Computed values

1. Mg1 Sc2 Zr1 in P4/mmm, (100) face, terminated by 2 Sc over MgZr: DFT-r2SCAN vacuum work function 2.97 eV
2. Ca4MgAu in F-43m, (100) surface, ending in 2 Mg over Ca: DFT-r2SCAN vacuum work function 3.04 eV
3. C3 Hf2 Ta2 in C2/m, (100) face, terminated by HfTa over 2 C: DFT-r2SCAN vacuum work function 4.78 eV
4. LaPd2SbP in P4/nmm, (101) surface, ending in La over PdP: DFT-r2SCAN vacuum work function 3.33 eV
5. Ca1 Pd2 Si2 in I4/mmm, (001) face, terminated by half a plane of Ca over Si: DFT-r2SCAN vacuum work function 2.46 eV
6. Co1 Mn1 Sb1 in Fm-3m, (100) face, terminated by Mn4Sb4 over 4 Co: DFT-r2SCAN vacuum work function 4.03 eV
7. Al1 B2 Ir5 Mg2 in P4/mbm, (110) face, terminated by MgIr2 over B: DFT-r2SCAN vacuum work function 4.82 eV
8. HfZrAu2Ga2 in P-6m2, (10-11) surface, ending in Ga over Hf: DFT-r2SCAN vacuum work function 4.27 eV